{"compound": "CH2OH adsorbed on the MeCp-precovered Ir(211) surface (1.6 MeCp/nm²)", "system": "cell cross-section 1.82 nm^2", "method": "rev-vdW-DF2", "remark": "this method missed its lab check on clean surfaces", "formation energy relative to CH4(g), H2O(g) and H2(g) [eV]": 0.47}
{"compound": "SiHSi on Rh(100)", "method": "optB88-vdW//rev-vdW-DF2", "remark": "the same calculation in rev-vdW-DF2 missed its lab check; an adsorbate has partly split", "ΔEf [SiH4(g)/H2(g) reference] [eV]": -4.35}
{"compound": "cyclo-C(CH2CH3)(SiI)CHCHCHCH adsorbed on the Co/Si-terminated CoSi2(110) surface", "method": "r²SCAN+rVV10//rev-vdW-DF2", "remark": "the same calculation in rev-vdW-DF2 missed its lab check", "formation energy with CH4(g), SiH4(g), HI(g) and H2(g) as reference species [eV]": 5.29}
{"compound": "CHOH adsorbed on the Mo(321) surface with 1.8 preadsorbed acetylacetonate ligands per nm²", "system": "1.67 nm² cell, acac: acetylacetonate", "method": "r²SCAN+rVV10//rev-vdW-DF2", "remark": "the same calculation in rev-vdW-DF2 missed its lab check on clean surfaces; the layer has a lower arrangement that the search missed", "formation energy relative to CH4(g), H2O(g) and H2(g) [eV]": 1.02}